DFT (r2SCAN) gives PRuS in No. 14 (remark: doubtful: it includes the strain energy of another functional's geometry) a formation energy of -0.68 eV per atom.
DFT (r2SCAN) predicts that the (100) surface of LaNiCuAl2 in P4/nmm (6.3 Å film) has a surface energy per unit area of 1.34 J/m².
HISS predicts that Ni substituting for Al in MgAl2O4 in Cmcm (1 in 20) has a theoretical largest energy gap near the Fermi level of 3.528 eV, a theoretical HOMO-LUMO gap of 3.528 eV, a net spin magnetic moment per cell of 1 Bohr magnetons and a highest spin magnetic moment among all atomic sites of 0.884 Bohr magnetons.
r2SCAN+D3(BJ) predicts that Zn substituting for Cu in AlCu₂GaS₄ in No. 121 (10% Zn-doped) has a theoretical largest energy gap near the Fermi level of 1.155 eV and a theoretical HOMO-LUMO gap of 0.000 eV.
optB88-vdW gives C40 NbSi2 in P6222 a near-Fermi-level density of states (DOS, window half-width ≈ 0.4 eV) of 0.329 states/eV per atom.
N12 gives Y substituting for Lu in LuPt₂Si₂ in No. 129 (substitution level 1/8) a near-Fermi-level density of states (DOS, window half-width ≈ 0.4 eV) of 0.441 states/eV per atom.
r2SCAN-L gives a neutral Pt-site vacancy (14-fold site) in Al₄NiPt₃ in No. 123 (32-atom supercell) a near-Fermi-level density of states (DOS, window half-width ≈ 0.4 eV) of 0.358 states/eV per atom.
r2SCAN-L gives D019 SnTi₃ (remark: doubtful: it includes the strain energy of another functional's geometry) a formation energy of -0.28 eV per atom.
SevenNet-l3i5 (machine-learned potential) gives Cd4As7P in P1 a formation energy of -0.08 eV per atom.
HSE06+D3 gives Bi₂SSe₂ in No. 160 a theoretical energy gap of 1.26 eV.
DFT-PBEsol predicts that HfO₈SiZr₂ in No. 82 has a formation energy of -3.40 eV per atom.
HSE12s predicts that a (10-10) slab of MoTa₂W₉ (slab thickness ca. 8 Å, Miller indices {211} in the underlying cubic lattice, Re substitution at the outermost W positions) has a near-Fermi-level density of states (DOS, window half-width ≈ 0.2 eV) of 0.637 states/eV per atom.